Simulation summary

- tin oxide SnO2 [C2/m]: HSEsol computed band gap 3.38 eV [measured: SnO2 (tetragonal, P42/mnm): band gap = 3.6 eV]
- intermetallic AlHfPd2 [P4/mmm]: DFT (r2SCAN) computed band gap 0.00 eV [measured: AlHfPd2 (L2_1, Fm-3m): band gap = 0 eV (a metal, no gap)]
- HfZrCSe [R3m], in the unit cell of HfZrCS: WC computed band gap 0.00 eV
- tantalum platinum silicide TaPt6Si4 [P-6m2]: hybrid DFT (HSE06) computed band gap 0.00 eV
- TlInH2S2 [P-1]: HSE06+D3(BJ) computed band gap 2.06 eV
- intermetallic YTaGa [P4/nmm], in the unit cell of ScTaGa: r²SCAN+rVV10 computed band gap 0.00 eV
- zinc zirconium lead oxide ZnZrPbO5 [P-1]: HISS+SOC computed band gap 3.47 eV
- BeHF [I212121]: WC computed band gap 6.28 eV
- CsCaBr2Cl [Cmmm]: DFT (r2SCAN) computed band gap 5.37 eV
- Sn2NiF6 [P-3]: SCAN0 computed band gap 5.80 eV
- lanthanum zinc oxide La4Zn2O [I4/mmm]: HSE12s computed band gap 0.00 eV
- lithium lutetium ruthenium hydride LiLuRuH6 [F-43m]: HSEsol+SOC computed band gap 3.98 eV
- intermetallic RuIn3 [P42/mnm], [110] axis strained uniaxially by +0.8%: hybrid DFT (HSE06) computed band gap 0.57 eV
- intermetallic CsRbKBi [F-43m]: DFT (PBEsol) computed band gap 0.43 eV
- lithium iridium sulfide LiIrS2 [P-3m1]: hybrid DFT (HSE06) computed band gap 2.19 eV
- ordered Ga0.5Al1.5PBi [R3m], +1.5% biaxial strain parallel to (0001), zero out-of-plane strain: hybrid DFT (HSE06) computed band gap 0.00 eV
- ordered Al0.4In0.2Ga0.4As [Cm], under biaxial strain of -2.4% in the (010) plane: TASK computed band gap 1.77 eV
- CoCuAl [I4mm], -3.6% uniaxial strain along [110], other dimensions held: DFT (PBEsol) computed band gap 0.00 eV
- ordered PbS0.2Se0.6Te0.2 [I4mm], [001] axis strained uniaxially by -2.25%: B1WC computed band gap 0.81 eV
- HgGa4P4Se [R3m], +1.5% biaxial strain parallel to (0001), zero out-of-plane strain: DD-r²SCANH+SOC computed band gap 1.49 eV
- scheelite-type CaWO4: optB86b-vdW computed band gap 4.27 eV
- NbFeCoSi [F-43m]: PBEsol+DMFT computed band gap 0.00 eV
- ordered ZnSn0.5Si0.5SbP [P1]: GW (G0W0 from HSE06) computed band gap 1.34 eV
- ScInSe2 [P63/mmc], -1% biaxial strain in the (0001) plane: optB88-vdW computed band gap 0.22 eV